First-principles data

| crystal | symmetry | case | method | Seebeck coefficient with 10²¹ holes per cm³ at 600 K from the bands alone [μV/K] | conductivity mass with 10²¹ holes per cm³ at 600 K [mₑ] | complexity factor with 10²¹ holes per cm³ at 600 K | peak power factor with holes at 600 K for 10 fs [μW/(cm K²)] | peak power factor with holes at 600 K for 10 fs along the best axis [μW/(cm K²)] | ratio of the best axis's peak power factor with holes at 600 K to the worst axis's at that doping |
|---|---|---|---|---|---|---|---|---|---|
| Li2MgH4 | No. 227 | temperature: 600, bands: hse06, doping: 21 | Boltzmann transport at a constant relaxation time (r2SCAN's bands fitted to HSE06's, with spin-orbit coupling) | 226 | 0.81 | 20.2 | 178.1 | 178.1 | 1.0 |
| Ba2AlNbO6 | P-3m1 | temperature: 600, bands: hse06, doping: 21 | Boltzmann transport at a constant relaxation time (r2SCAN's bands fitted to HSE06's, with spin-orbit coupling) | 183 | 4.59 | 0.9 | 20.7 | 27.1 | 3.3 |